With r²SCAN+rVV10, we obtain for AuSc3O6 [P-1] a bulk modulus of 186 GPa. Calculations on Bi2Si2O7 (010) [C2/m] with DFT-r2SCAN yield a surface energy per unit area of 0.47 J/m2. With r²SCAN+rVV10, we obtain for MgHfO3 (11-20) [R3c] (remark: about 0.4 eV less on a face of like energy) a depth of the conduction band minimum below the vacuum level in semilocal DFT of 1.82 eV and an ionisation potential from a semi-local functional of 7.70 eV. Calculations on TiV2O4 [C2/m] with r²SCAN+U yield a maximum atomic magnetic moment μ_max of 1.87 μB, a μ_0M of 0.00 T, a modulus of the electron spin polarization P(E_F) of 0.00 % and a min(E_non-FM) − E_FM of -128 meV per magnetic atom. Calculations on Sc4SeS2 [R-3m] with r²SCAN+rVV10 yield an elastic shear modulus of 48 GPa and a Young's modulus E of 122 GPa. With r²SCAN+rVV10, we obtain for In3Te2S2 [C2/m] a volume per atom of 26.2 Å^3/atom. Calculations on Li2MgCdP2 [P-4m2] with r²SCAN+rVV10 yield an elastic shear modulus of 43 GPa and a Young's modulus E of 105 GPa. With learned potential, on a structure that it relaxed and DFT didn't, we obtain for Zr2ZnAs (011) [P2_1/m] a CO adsorption energy E_ads by machine-learned force field (MLFF-optimised geometry, not re-optimised with DFT) of -1.96 eV. Calculations on ZrAuIn (210) [F-43m] with DFT-r2SCAN yield a vacuum work function of 4.04 eV. With DFT-r2SCAN, we obtain for rhombohedral Cr2Se3 an elongation of the Wulff shape of 1, a Wulff shape flatness of 1.29, a Wulff-averaged surface energy of 0.67 J/m2, a formation energy of a 5 nm nanoparticle of -0.721 eV atom⁻¹ and a degree of sphericity of the equilibrium crystal habit of 0.91. Calculations on In24GaAl7P32 [P-43m] with r²SCANh yield a calculated band-gap energy of 2.16 eV. With DFT-PBEsol, we obtain for 2H-CuScO2 a magnetic moment of 0.00 μ_B/atom.